DFT results

formula, space group, case, theory, remark, result, measured
SiO2, P1, "neutral O vacancy (site 2 of 8), 24-atom cell", HSE06, -, calculated widest DOS gap near the Fermi level EF 6.194 eV; calculated E_LUMO − E_HOMO 6.194 eV, undoped SiO2 (amorphous): band gap = 9.1 eV
MgCd2SSe2, No. 156, "bismuth incorporated on the selenium sublattice (Bi_Se) (next to 3 Cd and 3 Mg), 1/18 substitution", HSE12, doubtful, calculated widest DOS gap near the Fermi level EF 0.318 eV; calculated E_LUMO − E_HOMO 0.318 eV; total spin moment per cell 1 μB, -
h-WO3, No. 193, "nitrogen incorporated on the oxygen sublattice (N_O) (next to 1 W), 1/18 substitution", HSE06, -, calculated widest DOS gap near the Fermi level EF 1.358 eV; calculated E_LUMO − E_HOMO 1.358 eV; total spin moment per cell 1 μB; maximum local spin moment 0.545 μB, WO3 (P21/c): band gap = 2.7 eV (n-type)
MgZn3Se3Te, No. 156, "neutral tellurium-on-selenium antisite defect (Te_Se) (next to 1 Mg and 3 Zn), cell size N_atoms = 32", HSE06, -, calculated widest DOS gap near the Fermi level EF 1.647 eV; calculated E_LUMO − E_HOMO 1.647 eV, -
epsilon-VPO5, No. 9, -, mTASK, -, calculated widest DOS gap near the Fermi level EF 2.558 eV; calculated E_LUMO − E_HOMO 2.558 eV, -
Cd2HgSe3, Imm2, "Li substituting for Hg, 1 in 5", HSE06, -, calculated widest DOS gap near the Fermi level EF 1.191 eV; calculated E_LUMO − E_HOMO 0.000 eV, -
SiC, P3m1, -, DD-PBE0, -, calculated widest DOS gap near the Fermi level EF 2.666 eV; calculated E_LUMO − E_HOMO 2.666 eV, "SiC (phase not stated): band gap = 2.86 eV (298 K, one of two polymorphs)"
In3Ga5N8, Cm, -, HSE06, -, calculated widest DOS gap near the Fermi level EF 1.951 eV; calculated E_LUMO − E_HOMO 1.951 eV, -
SnGeSi10, Pmm2, -, r2SCAN, -, calculated widest DOS gap near the Fermi level EF 0.430 eV; calculated E_LUMO − E_HOMO 0.430 eV, -
Dion–Jacobson phase CsSr2Nb3O10, -, "iridium incorporated on the niobium sublattice (Ir_Nb) (6-fold site), 1/6 substitution", RS-DDH, -, calculated widest DOS gap near the Fermi level EF 0.877 eV; calculated E_LUMO − E_HOMO 0.000 eV; total spin moment per cell 2 μB; maximum local spin moment 1.091 μB, -
scandium titanium copper oxide Sc11Ti2Cu13O26, No. 2, near configuration, HSE06, doubtful, calculated widest DOS gap near the Fermi level EF 2.307 eV, -
In2Ga3P4As, Cm, -, sX-LDA, -, calculated widest DOS gap near the Fermi level EF 0.667 eV; calculated E_LUMO − E_HOMO 0.667 eV, -
Hg2PCl2, No. 12, "copper incorporated on the mercury sublattice (Cu_Hg) (next to 1 Cl and 1 P), 1/12 substitution", PBEsol, -, calculated widest DOS gap near the Fermi level EF 1.232 eV; calculated E_LUMO − E_HOMO 0.068 eV, -
ZnGeO3, Pnma, "Pb substituting for Zn, 1 in 8", r2SCAN, -, calculated widest DOS gap near the Fermi level EF 1.190 eV; calculated E_LUMO − E_HOMO 1.190 eV, -
In3AlP3Sb, Pm, -, evGW0@r2SCAN, -, calculated widest DOS gap near the Fermi level EF 0.509 eV; calculated E_LUMO − E_HOMO 0.509 eV, -
scandium indium gallium nitride Sc2In2GaN5, No. 71, -, HSE06, -, calculated widest DOS gap near the Fermi level EF 2.010 eV; calculated E_LUMO − E_HOMO 2.010 eV, -